First-principles data

Rb2TiF4Cl2 (space group C2/m) by HSE06 hybrid DFT → mean distance from Rb to its 4 nearest neighbours 2.968 Å